First-principles data

DD-PBE0 gives substitutional N at the O site in a-InGaZnO with In:Ga:Zn = 3:1:1 (at an O site originally bonded to In at 2.12 Å, In at 2.24 Å, In at 2.34 Å, In at 2.37 Å) (remark: a learned potential made the glass; not checked against measurements, and a related check on crystals missed; a single hole may be bound too weakly; one site in one model; includes a lasting rearrangement of the glass) an effective correlation energy U_eff of -0.76 eV.

DFT (r2SCAN) gives self-trapped holes (a peroxide at charge +2) in amorphous InGaZnO4 of low density (5.53 g/cm³) (on atoms within a few Å of an O site at the top of the valence band, originally bonded to Zn at 1.89 Å, Zn at 1.91 Å, In at 2.13 Å) (remark: a learned potential made the glass; not checked against measurements, and a related check on crystals missed; a single hole may be bound too weakly; one site in one model; the holes would rather be in the valence band) an effective correlation energy U_eff of 0.30 eV.

hybrid DFT (HSE06) predicts that a-In-Ga-Zn-O (In:Ga:Zn = 5:1:3) containing an O_i defect (at a site where it rests at charge 0 as a peroxide ion, with O bonded to Zn at 1.97 Å, In at 2.35 Å, and O bonded to In at 2.11 Å, In at 2.16 Å) (remark: a learned potential made the glass; not checked against measurements, and a related check on crystals missed; a single hole may be bound too weakly; one site in one model) has an effective correlation energy U_eff of -0.34 eV.

HISS predicts that hydrogen interstitial near the interface between monoclinic HfO2(001) and amorphous SiO2 (4.7 Å into the monoclinic HfO2 from interface 1, bonded to 1 O at charge +1, bonded to 3 Hf at charge -1) (remark: one site in one model; the H stays a proton, with its electrons on the stack's own atoms; the same calculation in HSE06 missed its lab check) has a spacing of the (q/q−1) and (q+1/q) charge transition levels, U_eff = ε(q/q−1) − ε(q+1/q), at q = 0 of -2.77 eV.

DFT (r2SCAN) predicts that interstitial O in amorphous In-Ga-Zn oxide (In:Ga:Zn = 3:2:1) (at a site where it rests at charge 0 as a peroxide ion, with O bonded to In at 2.11 Å, In at 2.34 Å, In at 2.56 Å, and O bonded to In at 2.17 Å, In at 2.26 Å, In at 2.31 Å) (remark: a learned potential made the glass; not checked against measurements, and a related check on crystals missed; a single hole may be bound too weakly; one site in one model; includes a lasting rearrangement of the glass) has an effective correlation energy U_eff of -0.26 eV.

DFT (r2SCAN) gives an O vacancy near the SiO2/Si0.75Ge0.25(001) interface, Si0.75Ge0.25 coherently strained to Si (2.7 Å into the amorphous SiO2 from interface 1, at a site bonded to 2 Si) (remark: one site in one model; not converged with the cell's size; the same calculation in HSE06 missed its lab check) a spacing of the (q/q−1) and (q+1/q) charge transition levels, U_eff = ε(q/q−1) − ε(q+1/q), at q = +1 of -2.10 eV.

HISS predicts that O-site N in amorphous In-Zn mixed oxide ([In]:[Zn] = 2:1) (at an O site originally bonded to Zn at 2.07 Å, Zn at 2.10 Å, In at 2.17 Å, In at 2.32 Å) (remark: a learned potential made the glass; not checked against measurements, and a related check on crystals missed; a single hole may be bound too weakly; one site in one model) has an effective correlation energy U_eff of 0.08 eV.

DFT (r2SCAN) predicts that a Ga vacancy near the interface of Al2O3 on GaN(0001) (1.6 Å into the GaN from interface 2, the N face, (000-1), of GaN against Al2O3, at a site bonded to 4 N) (remark: one site in one model; the defect moves or rebonds away from this site; not converged with the cell's size; the same calculation in HSE06 missed its lab check) has a spacing of the (q/q−1) and (q+1/q) charge transition levels, U_eff = ε(q/q−1) − ε(q+1/q), at q = +3 of 0.60 eV.

HISS gives the N_O defect in amorphous Ga2O3 (at an O site originally bonded to Ga at 1.86 Å, Ga at 1.86 Å, Ga at 1.91 Å) (remark: a learned potential made the glass; not checked against measurements, and a related check on crystals missed; a single hole may be bound too weakly; one site in one model; includes a lasting rearrangement of the glass) an effective correlation energy U_eff of -0.99 eV.

DD-PBE0 gives O-site N in amorphous In-Ga mixed oxide ([In]:[Ga] = 1:1) (at an O site originally bonded to Ga at 1.90 Å, Ga at 1.92 Å, In at 2.24 Å) (remark: a learned potential made the glass; not checked against measurements, and a related check on crystals missed; a single hole may be bound too weakly; one site in one model; may include the glass's own relaxation; includes a lasting rearrangement of the glass) an effective correlation energy U_eff of -0.35 eV.

HISS predicts that interstitial H near Si3N4-covered polar faces of Al0.25Ga0.75N (5.0 Å into the amorphous Si3N4 from interface 1, the metal face, (0001), of Al0.25Ga0.75N against Si3N4, bonded to 1 N at charge +1, bonded to 1 Si at charge -1) (remark: one site in one model; its depth differs with its charge; the same calculation in HSE06 missed its lab check) has a spacing of the (q/q−1) and (q+1/q) charge transition levels, U_eff = ε(q/q−1) − ε(q+1/q), at q = 0 of -3.52 eV.

TASK gives interstitial H near the interface of Si3N4 on Si(001) (1.3 Å into the amorphous Si3N4 from interface 2, bonded to 1 N at charge +1, bonded to 1 Si at charge -1) (remark: one site in one model; a lower state of another sort isn't counted; the defect moves or rebonds away from this site; its depth differs with its charge; the same calculation in HSE06 missed its lab check) a spacing of the (q/q−1) and (q+1/q) charge transition levels, U_eff = ε(q/q−1) − ε(q+1/q), at q = 0 of -2.59 eV.